Calculated properties

| crystal | space group | case | theory | remark | result |
|---|---|---|---|---|---|
| initially bare CoSi2(111), ending in a Si-Co-Si trilayer, after adsorbing 0.9 Cl per nm² | - | reaction HCl(g) → Cl(surface) + 1/2 H2(g), 1.10 nm² cell | r2SCAN+rVV10 | not checked against measurements | coverage-averaged reaction energy, 0 → this coverage -1.18 eV |
| magnesium at the coherent heterophase boundary joining the (111) plane of iridium to the (0001) plane of ruthenium | - | solute coverage 1 atom per 0.77 nm², 1:1 coincidence cell, 0° rotation, Ru strained 0.5% and 0.5% | r²SCAN | not checked against measurements; an idealized interface, with no sites tried inside the Ru; the conductor would break within itself first | E_seg^FS, solute from a bulk substitutional site in Ir to the Ir fracture surface (negative = binding) -0.71 eV |
| substitutional C on an O site with added H near the amorphous HfO2/amorphous InGaZnO4 interface | - | in the amorphous InGaZnO4, 6.7 Å away from interface 1 | r²SCAN | one site in one model; a metastable level in HSE06; the glass itself may hold the carrier; the same calculation in HSE06 missed its lab check | E_t − E_v (0/-1), a-InGaZnO4 1.14 eV |
| amorphous Ga-Zn oxide (Ga:Zn = 2:1) | - | O atom (bonded to 1 Ga and 2 Zn at 1.83 to 1.95 Å), defect-free, quenched sample 8 | r²SCAN | such values missed their lab check; a learned potential made the glass | electric quadrupole coupling constant C_Q of the O-17 nucleus 5.19 MHz; η_Q 0.53 |
| 4H-SiC(11-20), bare | - | etch step CHF3(g) → CF2 (on 1 C and 1 Si) + F (on 1 Si) + H (on 1 C) (CHF3 breaking its C-F bond), 1.07 nm² supercell | r2SCAN+rVV10 | other bonds change too | ZPE(TS) − ZPE(adsorbed state) -0.14 eV; ZPE correction to the transition-state energy (vs. separated reactants) -0.14 eV |
| AlOs | No. 221 | He at a vacancy trap on the Os sublattice, He coordinated by 8 Al and 6 Os, vacancy formation energy included, He referenced to He gas and removed Os to elemental Os | r2SCAN+rVV10 on rescaled r2SCAN geometries | not checked against measurements | E_sol (no ZPE) 3.17 eV; dissolution energy with r2SCAN zero-point correction 3.25 eV |
| bare bixbyite In2O3(111) | - | N atom (bonded to 2 C and Hf, and to In of the surface; one of 2 alike) of intact adsorbed Hf(NEtMe)4, coverage 0.56 per nm² | r2SCAN on r2SCAN+rVV10 geometries | - | ground-state q_Bader(N) -1.26 e; Bader charge of N with the core hole (hole charge included) -1.20 e; gain in QTAIM electron population of the adsorbate due to the core hole (exaggerates the charge transfer) 0.24; range (max − min) of N 1s shifts over like atoms in the initial-state approximation 0.13 eV |
| gaseous Rh(NH2)(OAc)2 | - | name: bis(acetato)(amido)rhodium | binary-encounter-Bethe (BEB) theory on G0W0 levels//ωB97X-D3(BJ) | not checked against measurements | Maxwell-averaged electron ionisation rate coefficient ⟨σv⟩ at T_e = 2 eV 6.3e-16 m³/s; Maxwell-averaged electron ionisation rate coefficient ⟨σv⟩ at T_e = 3 eV 4.9e-15 m³/s; Maxwell-averaged electron ionisation rate coefficient ⟨σv⟩ at T_e = 5 eV 3.1e-14 m³/s; Maxwell-averaged electron ionisation rate coefficient ⟨σv⟩ at T_e = 10 eV 1.6e-13 m³/s |
| gaseous SiF2(NHtBu) | - | name: (tert-butylamido)difluorosilicon | G0W0@ωB97X-D3(BJ)//ωB97X-D3(BJ) | not checked against measurements | negative of the energy of occupied level 19 relative to vacuum, counted from the highest, degenerate levels grouped 17.0 eV; negative of the energy of occupied level 20 relative to vacuum, counted from the highest, degenerate levels grouped 17.1 eV; negative of the energy of occupied level 21 relative to vacuum, counted from the highest, degenerate levels grouped 17.3 eV; negative of the energy of occupied level 22 relative to vacuum, counted from the highest, degenerate levels grouped 18.7 eV; negative of the energy of occupied level 23 relative to vacuum, counted from the highest, degenerate levels grouped 19.4 eV; negative of the energy of occupied level 24 relative to vacuum, counted from the highest, degenerate levels grouped 22.8 eV |
| displacement of 2 H2O from [Zr(OH)2(H2O)6]²⁺(aq) by C7H6O3(aq) to form [Zr(C7H4O3)(H2O)6]²⁺(aq) | - | ligand, in any protonation state: salicylate | r2SCAN-D4/SMD//B3LYP-D4 with 12 explicit outer waters | not checked against measurements, and ωB97M-V/SMD's mean absolute error on binding constants is 2.5 log units | log K at 25 °C 8.3 |
| the reaction CHNH* → CH* + NH* on Al/Cu-terminated η2-CuAl(001) (axes b < c < a) | - | - | RPBE//rev-vdW-DF2 | not checked against measurements | energy of reaction with all species adsorbed separately 0.22 eV |
| SiO2/4H-SiC(1-100) | - | Si atom (bonded to 4 C at 1.84 to 1.93 Å; 2.1 Å from the defect's centre; 1.1 Å into the 4H-SiC from the interface) at interstitial H (charge -1; 1.7 Å into the 4H-SiC from the interface) in a stack | PBEsol ΔSCF on HSE06 geometries | atoms' shifts narrowly missed their lab check; one small model of the interface; the frozen core made Si's shifts 12% too large in test molecules | Si 2p XPS peak shift toward higher binding energy relative to the mean line inside defect-free 4H-SiC -0.46 eV; initial-state Si 2p CLS vs. the mean line of the defect-free 4H-SiC interior -0.61 eV; Si 2p final-state shift with respect to the mean line in the interior of pristine 4H-SiC 0.15 eV |
| clean (100) facet of TiN | - | ordered monolayer of the carboxylic acid C19H38O2 (R-COOH → RCOO* + ½ H2, R = octadecyl), grafting density 3.2 molecules/nm², 2 per simulation cell | r2SCAN+rVV10 on rev-vdW-DF2 geometries | not checked against measurements | reaction energy per molecule relative to the uncoated surface and gas-phase molecules (negative = favorable) -3.87 eV; work function of the bare surface 2.79 eV |
| polar orthorhombic (Pca21) Hf0.5Zr0.5O2 with Al on 6.25% of the cation sites and Ta on 6.25% of the cation sites | - | (001) film at 0% biaxial strain, one quasi-random Hf14Zr14Al2Ta2O64 cell, lowest unconstrained path found for polarization reversal in 32 formula units | r²SCAN | not checked against measurements | polarization switching barrier 25.7 meV per formula unit |
| Sn(NMe2)4 adsorbed on Si(100)-(2×1), with one NH2 and one H on each dimer, and every NH2 on the same side of the row | - | associative (non-dissociative) adsorption at 0.85 nm⁻² | r2SCAN+rVV10 | - | closest bonding distance of adsorbate Sn to surface N 2.71 angstrom; shortest N-H···N hydrogen bond length, from surface H to acceptor N 2.12 angstrom; largest-magnitude change in Sn-N bond length on adsorption (signed) 0.059 angstrom; largest-magnitude change in C-H bond length on adsorption (signed) 0.012 angstrom |
| amorphous Ga-Zn oxide (Ga:Zn = 5:1) | - | O atom (bonded to 2 Ga and 1 Zn at 1.79 to 1.97 Å), defect-free, quenched sample 8 | r²SCAN | such values missed their lab check; a learned potential made the glass | electric quadrupole coupling constant C_Q of the O-17 nucleus 5.66 MHz; η_Q 0.06 |
| Ir_Rh in RhSi(011) (structure type MnP, Si termination, depth 3.3 Å) | - | b < a < c setting | BEEF-vdW on rescaled rev-vdW-DF2 geometries | the same calculation in rev-vdW-DF2 missed its lab check on pure metals | Ir-for-Rh substitution energy vs. solid iridium and rhodium 0.22 eV |
| etch reaction of Ge(GeH3)3-GeH3 with N(CH3)4⁺/OH⁻ (germanium cluster model, Ge-Ge bond breaking, aqueous) | - | 3 extra explicit H2O, [preassociated etchant] = 1 M, direct route, no adduct | PBE0-D3(BJ)/SMD//B3LYP-D4 | this method missed its lab check; no saddle was found, so a constrained structure stands in for it | free energy of TS1 (forming Ge-O, breaking Ge-Ge) relative to isolated reactants at 25 °C 102.7 kJ mol⁻¹ |
| gaseous MnCp(CO)(OH2) | - | name: aqua(carbonyl)(cyclopentadienyl)manganese | binary-encounter-Bethe (BEB) theory on G0W0 levels//ωB97X-D3(BJ) | not checked against measurements; a ground state's spin is unsure | total electron impact ionisation cross-section at 50 eV 20.8 Å²; total electron impact ionisation cross-section at 70 eV 22.3 Å²; total electron impact ionisation cross-section at 100 eV 22.1 Å²; total electron impact ionisation cross-section at 200 eV 18.2 Å²; total electron impact ionisation cross-section at 500 eV 11.1 Å²; total electron impact ionisation cross-section at 1000 eV 6.84 Å² |
| diamond (carbon) | - | point defect Pt_C, charge-state-specific ground-state geometry | HSE06 | - | charge-state -1 relaxation volume, Fermi level pinned to the valence band edge 15.0 Å^3; ΔV_rel (q = -1, E_F = E_C) 14.1 Å^3; ∂E^f/∂ε_biax, (001) plane, tensile ε > 0, q = -1, E_F = VBM -775 meV/%; dE_f/dε (uniaxial stress ∥ [110], tensile ε > 0, q = -1, E_F = E_VBM) -384 meV/% |
| monoclinic zirconium(IV) oxide | No. 14 | point defect Tc_Zr, total magnetic moment 1 μB for q = +2 and 2 μB for q = +1 | HISS | - | ΔQ (+2/+1) 2.20 amu^½ Å; largest shift in atomic position between the relaxed +2 and +1 charge states 0.14 angstrom |
| a single Ti adatom at an A step (with a square microfacet) of Ir(111) | - | - | r2SCAN+rVV10 | this method missed its lab check on barriers | E_a for hopping on the upper terrace 0.427 eV; edge-diffusion activation barrier at the lower step edge (hop mechanism) 0.722 eV; energy barrier for an adatom at the upper step edge to hop down to the lower terrace 0.766 eV; Schwoebel barrier for hopping over the step edge (descent saddle less terrace saddle) 0.525 eV; E_ex for descent of the step (from the upper edge) 0.840 eV; excess energy of the exchange-descent transition state over the terrace-diffusion transition state 0.599 eV |
| AlN(10-10) with NH2 and H coadsorbed one per site on all first-layer Al and N atoms respectively | - | band of the bend of NH bonded to three Al (the higher in wavenumber of 2 such; one mode per cell) at the reacting site after the step N-H* + MoO2Cl2 → N-MoO2Cl* + HCl, 0.9 nm² surface cell | r2SCAN+rVV10 | not checked against measurements; the product may have lower forms | out-of-plane IR intensity per cell 1.3 km/mol |
| a single Ga adatom on Pd(111) | - | - | transition-state theory on RPBE with PBEsol's prefactor | the same calculation in r2SCAN+rVV10 missed its lab check on barriers; the slab's magnetism may be an artefact; only a scale, as the barrier is under 3 kT | hopping rate per path in the easiest direction at 400 °C 2e+11 s⁻¹ |